[optB88-vdW] WS2, sheet, two layers, turned 180°, S over W: ionization potential (IP) = 5.53 eV
[DFT (PBEsol)] AlGa₃N₂PSb in Pm, no. 6, superlattice, 2/2 stacking: P–neighbour distance averaged over the 4 closest atoms = 2.327 Å, Sb–neighbour distance averaged over the 4 closest atoms = 2.890 Å
[PBE+D3(BJ)] MoSe2, sheet, two layers, parallel, Se over Mo (remark: doubtful): ionization potential (IP) = 5.05 eV
[rev-vdW-DF2] ordered Sn₀.₂₅Ge₀.₇₅Te₀.₂₅Se₀.₅S₀.₂₅ in Pm, no. 6, superlattice, 2/2 stacking: S–neighbour distance averaged over the 3 closest atoms = 2.548 Å, Te–neighbour distance averaged over the 3 closest atoms = 2.830 Å
[WC] AgIn₂NaSe₄ in I4̄, no. 82, superlattice, 1/1 stacking: orientationally averaged effective hole mass (harmonic average) = 0.269 m_0
[RPBE] Co₂PSSb₂ in Pm, no. 6: density of states N(E) averaged over approximately EF ± 0.4 eV = 0.289 states/eV per atom
[DFT-LDA] ordered Na₀.₅Li₀.₅NbO₃ in R3, no. 146: lattice parameter a = 5.268 Å, unit-cell parameter c = 13.67 Å, density = 4.725 g/cc, mean distance to the closest neighbouring atom = 1.949 Å, Nb–neighbour distance averaged over the 6 closest atoms = 1.981 Å
[rev-vdW-DF2] Bi₂SeTe₂, 2D form, parallel-stacked bilayer, Te on top of Se (remark: doubtful): ionization potential (IP) = 5.93 eV
[PBEsol+D3(BJ)] Bi₂SSe₂, 2D form, parallel-stacked bilayer, Se on top of S: electron affinity = 4.93 eV
[DFT (PBE)] Ge₂PtTi in Pmn2₁, no. 31: theoretical energy band gap = 0.00 eV
[PBEsol+SOC] CHfNZr in C2/m, no. 12, superlattice, 1/1 stacking: density of states N(E) averaged over approximately EF ± 0.4 eV = 0.237 states/eV per atom
[PET-OMat-S (machine-learned potential)] FeNiSeTe in P3m1, no. 156, superlattice, 3/3 stacking: ΔEf = -0.07 eV atom⁻¹
[r2SCAN meta-GGA] C15 Al₂Ca: ΔEf = -0.36 eV atom⁻¹; vs measured: formation enthalpy -100 kJ/mol
[DFT (PBEsol)] Ni₃SSe in R32, no. 155, superlattice, 2/2 stacking: volume = 13.7 Å³ per atom
[MACE-MPA-0 (machine-learned potential)] ordered TaAs₀.₂₅P₀.₇₅ in Cm, no. 8: volume = 16.0 Å³ per atom
[HSE06@PBE] In2SeS, sheet, two layers, turned 180°, Se over a hollow: theoretical smallest valence-to-conduction band gap at the same k-point = 1.806 eV
[DFT-LDA] WSeS in P-6m2, 2 + 2 superlattice: isotropic shear modulus μ (Hill approximation) = 46.72 GPa, modulus of elasticity (Hill average) = 111.2 GPa, ν (Hill average) = 0.191
[r²SCAN+D3(BJ)] CdBr2, sheet, two layers, parallel, Br over Cd: adhesion energy between the two layers = 0.185 J m⁻²
[DFT (PBE)] magnesium metastannate (MgSnO₃) in R3m, no. 160 (remark: doubtful: it includes the strain energy of another functional's geometry): ΔEf = -1.88 eV atom⁻¹
[DFT (PBEsol)] Al2SbAs in P-4m2, 1 + 1 superlattice: K0 = 58 GPa
[DFT (PBEsol)] AsCdMg₂P in Pmm2, no. 25, superlattice, 3/3 stacking: density = 4.360 g/cc, mean distance to the closest neighbouring atom = 2.640 Å, lattice parameter a = 3.821 Å, b = 3.854 Å, unit-cell parameter c = 20.71 Å, As–neighbour distance averaged over the 7 closest atoms = 2.744 Å
[PBE+D3(BJ)] HfS2, sheet, two layers, turned 180°, S over Hf: lattice parameter a = 3.606 Å, mean distance to the closest neighbouring atom = 2.539 Å, out-of-plane distance between the outermost atoms = 8.768 Å, center-to-center interlayer distance = 5.860 Å
[MACE-MPA-0 (machine-learned potential)] ordered Rb₀.₅K₀.₅NbO₃ in Pma2, no. 28, superlattice, 2/2 stacking: isotropic shear modulus μ (Hill approximation) = 22.05 GPa, modulus of elasticity (Hill average) = 56.28 GPa
[SevenNet-l3i5 (machine-learned potential)] GeSiW in I4mm, no. 107: K0 = 216 GPa